DFT results

| compound | space group | system | theory | remark | result | experiment |
|---|---|---|---|---|---|---|
| LiNa2Se3 | Cm, #8 | - | AK13 | - | mean electronic relative permittivity 3.887; long-wavelength refractive index (mean over directions) 1.972 | - |
| InKCl2 | R-3m, #166 | - | GGA-PBEsol | doubtful | mean electronic relative permittivity 3.605; long-wavelength refractive index (mean over directions) 1.899 | - |
| Lu3YO8 | Cm, #8 | - | GGA-PBEsol | - | mean electronic relative permittivity 4.310; long-wavelength refractive index (mean over directions) 2.076 | - |
| RhLiCs2Br6 | P-3m1, #164 | - | GGA-PBEsol | - | mean electronic relative permittivity 3.858; long-wavelength refractive index (mean over directions) 1.964 | - |
| AlAu2BSe4 | I-4, #82 | - | r²SCAN | doubtful | mean electronic relative permittivity 9.743; long-wavelength refractive index (mean over directions) 3.121 | - |
| Pb3SrS4 | R-3m, #166 | +1% uniaxial strain along [1-100] | r²SCAN | doubtful | mean electronic relative permittivity 9.123; long-wavelength refractive index (mean over directions) 3.020 | - |
| Zn3MgSe3Te | Amm2, #38 | +1.5% biaxial strain in the (001) plane | GGA-PBEsol | doubtful | mean electronic relative permittivity 7.138; long-wavelength refractive index (mean over directions) 2.672 | - |
| SnZnCdSe4 | I-4, #82 | -1% biaxial strain in the (001) plane | GGA-PBEsol | doubtful | mean electronic relative permittivity 8.814; long-wavelength refractive index (mean over directions) 2.969 | - |
| BiCsSeS | Cm, #8 | - | r²SCAN | - | mean electronic relative permittivity 7.470; long-wavelength refractive index (mean over directions) 2.733 | - |
| anatase TiO2 | I41/amd, #141 | +4.5% shear strain between [001] and [100] | GGA-PBEsol | - | mean electronic relative permittivity 6.665; long-wavelength refractive index (mean over directions) 2.582 | unstrained TiO2 (anatase, I41/amd): electronic permittivity = 6.25 (at 600 nm), refractive index = 2.6 (at 589 nm, single listed index) |
| CdSr2O3 | I4/mmm, #139 | at 8 GPa | EV93 | - | mean electronic relative permittivity 4.336; long-wavelength refractive index (mean over directions) 2.082; birefringence (extraordinary less ordinary index) 0.007 | - |
| CdBaOPo | P63mc, #186 | +2.25% biaxial strain in the (10-10) plane, other dimensions held | r2SCAN+D3(BJ)-ATM | doubtful | mean electronic relative permittivity 6.426; long-wavelength refractive index (mean over directions) 2.535 | - |
| CsIBr6 | R-3m, #166 | - | r2SCAN+D3(BJ)-ATM | - | mean electronic relative permittivity 5.972; long-wavelength refractive index (mean over directions) 2.444 | - |
| LiCuAl2O4 | R-3m | 1 + 1 superlattice | SOGGA | - | mean electronic relative permittivity 4.357; long-wavelength refractive index (mean over directions) 2.087 | - |
| BeCd3S4 | P-43m | - | r2SCAN+D4 | - | mean electronic relative permittivity 5.428; long-wavelength refractive index (mean over directions) 2.330; birefringence (extraordinary less ordinary index) 0.000 | - |
| InAlN2 | P-4m2 | at 6 GPa | GGA-PBEsol | doubtful | mean electronic relative permittivity 6.165; mean lattice thermal conductivity at 300 K 118.4 W/(m K); lattice thermal conductivity across the c axis at 300 K 134.0 W/(m K); lattice thermal conductivity along the c axis at 300 K 87.20 W/(m K); mean lattice thermal conductivity at 300 K with a single isotope of each element 119.9 W/(m K); long-wavelength refractive index (mean over directions) 2.483 | - |
| Y3CuSnS7 | P63 | +3% biaxial strain in the (0001) plane | r2SCAN+D3(BJ)-ATM | - | mean electronic relative permittivity 7.033; long-wavelength refractive index (mean over directions) 2.652; birefringence (extraordinary less ordinary index) -0.016 | - |
| β′-MoO3 | P21/c, #14 | +2% biaxial strain in the (001) plane, other dimensions held | GGA-PBEsol | doubtful | mean electronic relative permittivity 5.933; long-wavelength refractive index (mean over directions) 2.436 | unstrained MoO3 (Pnma): electronic permittivity = 5.7, refractive index = 2.3 |
| Bi2Te5 | Fdd2, #43 | - | GGA-PBEsol | doubtful | mean electronic relative permittivity 24.34; long-wavelength refractive index (mean over directions) 4.934 | - |
| Sr6As3I2Cl | C2/m, #12 | - | GGA-PBEsol | - | mean electronic relative permittivity 6.120; long-wavelength refractive index (mean over directions) 2.474 | - |
| ZnSiPSb | Cc | +1.5% biaxial strain in the (001) plane, other dimensions held | r²SCAN | doubtful | mean electronic relative permittivity 12.40; long-wavelength refractive index (mean over directions) 3.521 | - |
| Zn3CdS4 | Amm2, #38 | - | GGA-PBEsol | - | mean electronic relative permittivity 6.199; long-wavelength refractive index (mean over directions) 2.490 | - |
| Tl2MgSiSe4 | I-42m, #121 | on the lattice of MgTl2SiTe4 | GGA-PBEsol | doubtful | mean electronic relative permittivity 7.843; long-wavelength refractive index (mean over directions) 2.800 | - |
| Cd2YAsO6 | R3, #146 | on the lattice of YCd2SbO6 | GAM | - | mean electronic relative permittivity 4.652; long-wavelength refractive index (mean over directions) 2.157 | - |
| Sn3CaSrO8 | Cm, #8 | - | GGA-PBEsol | - | mean electronic relative permittivity 3.749; long-wavelength refractive index (mean over directions) 1.936 | - |
| SrSn2S3 | C2/m | - | r²SCAN | doubtful: the cells may differ in a second way, such as a distortion that only some of them made, so their differences needn't come from the stated change | mean electronic relative permittivity 12.77 | - |
| ZrRb2Cl2Br4 | C2/m, #12 | +2% uniaxial strain along [010], other dimensions held | r²SCAN | - | mean electronic relative permittivity 3.100; long-wavelength refractive index (mean over directions) 1.761 | - |
| BaTiF6 | R-3m | - | GGA-PBEsol | - | mean electronic relative permittivity 2.695; long-wavelength refractive index (mean over directions) 1.642; birefringence (extraordinary less ordinary index) 0.049 | - |
| AlCuBe2Te4 | I-42m, #121 | - | GAM | - | mean electronic relative permittivity 8.410; long-wavelength refractive index (mean over directions) 2.900; birefringence (extraordinary less ordinary index) 0.010 | - |
| GaScAg2SSe3 | P1, #1 | - | GGA-PBEsol | - | mean electronic relative permittivity 8.083; long-wavelength refractive index (mean over directions) 2.843 | - |
| ThTlInF6 | P-6 | +1.5% biaxial strain in the (0001) plane | r²SCAN | - | mean electronic relative permittivity 3.292; long-wavelength refractive index (mean over directions) 1.814 | - |
| PdCsBr3 | C2/m, #12 | +3% biaxial strain in the (100) plane | GGA-PBEsol | doubtful | mean electronic relative permittivity 3.847; long-wavelength refractive index (mean over directions) 1.961 | - |